compound & symmetry & system & theory & result \\
\hline
Cu2CdPbTe4 & Fmm2 & - & DFT (PBEsol) & a-axis lattice constant 8.822 Å; lattice constant b 8.831 Å; unit-cell edge length c 12.48 Å; density ρ 6.540 g cm⁻³; average nearest-neighbor distance ⟨dNN⟩ 2.635 Å; average distance from Cd to its 4 nearest neighbors 2.811 Å \\
Sc3Ru2Co & - & (110) film, about 9 Å thick ({110} on the underlying cubic axes) & DFT (PBEsol) & a-axis lattice constant 4.443 Å; lattice constant b 9.381 Å; average nearest-neighbor distance ⟨dNN⟩ 2.623 Å; vertical height h between the lowest and highest atoms 6.641 Å \\
KAuCdS2 & P2/c & As-on-S substitution (As_S), 1 in 12 & HSE06 hybrid DFT & a-axis lattice constant 5.587 Å; lattice constant b 6.959 Å; unit-cell edge length c 7.284 Å; ⟨d⟩ from the doped site to its 3 NNs 2.583 Å; change in average atomic volume 1.313 % \\
kesterite CZGS & - & Na-on-Ge substitution (Na_Ge), 1 in 4 & r2SCAN meta-GGA & a-axis lattice constant 5.316 Å; unit-cell edge length c 10.73 Å; ⟨d⟩ from the doped site to its 4 NNs 2.564 Å; change in average atomic volume 2.274 % \\